- monoclinic Cu6Sn5(001)/face-centered cubic Th(100) interface: r2SCAN+rVV10 W_sep 2.63 J m-2, shortest interfacial contact distance 2.89 angstrom, contact potential difference 0.90 eV
- orthorhombic PbO(100)/cubic AlP(110) interface: r2SCAN+rVV10 W_sep 0.29 J m-2, shortest interfacial contact distance 3.44 angstrom, dipole potential step across the interface -0.29 eV
- cubic TiC(100)/hexagonal Ti(10-10) interface: r2SCAN+rVV10 W_sep 3.95 J m-2, shortest interfacial contact distance 2.09 angstrom, contact potential difference 0.56 eV
- Au(111) deposited on CeO2(111) (fluorite type): r2SCAN+rVV10 (remark: this method failed a lab check: a work of adhesion's change between two substrates) W_sep 0.77 J m-2, work of adhesion (limited to the metal's work of cohesion) 0.77 J m-2, θ_c 112 degrees
- cubic Si(100)/cubic CaSe(100) interface: r2SCAN+rVV10 W_sep 0.72 J m-2, shortest interfacial contact distance 2.48 angstrom, dipole potential step across the interface 1.74 eV
- Fm-3m ZrN(100) on Pmc21 AlGaN2(010) [wurtzite (10-10)]: r2SCAN+rVV10 (remark: this method failed a lab check: work of separation) W_sep 1.85 J m-2
- Nb(110) deposited on La2O3(0001) (A-type sesquioxide type): r2SCAN+rVV10 (remark: this method failed a lab check: a work of adhesion's change between two substrates) W_sep 1.61 J m-2, work of adhesion (limited to the metal's work of cohesion) 1.61 J m-2, θ_c 110 degrees
- orthorhombic InGaN2(100) [wurtzite (11-20)]/tetragonal BaTiO3(100) interface: r2SCAN+rVV10 W_sep 2.70 J m-2, shortest interfacial contact distance 1.99 angstrom, dipole potential step across the interface -0.67 eV
- hexagonal SrPd5(0001)/MgCu2-type ScNi2(111) interface: r2SCAN+rVV10 W_sep 4.59 J m-2, shortest interfacial contact distance 2.46 angstrom, contact potential difference 1.25 eV
- rhombohedral perovskite PrAlO3(10-14)/cubic GaN(110) interface: r2SCAN+rVV10 W_sep 2.38 J m-2, shortest interfacial contact distance 1.86 angstrom, dipole potential step across the interface -0.84 eV
- Pnma PtSi(011) on I4/mmm Na2HgO2(001): r2SCAN+rVV10 (remark: this method failed a lab check: work of separation) W_sep 1.95 J m-2
- tetragonal BaS3(100)/tetragonal Cu2S(102) interface: r2SCAN+rVV10 W_sep 0.68 J m-2, shortest interfacial contact distance 2.27 angstrom, dipole potential step across the interface -0.50 eV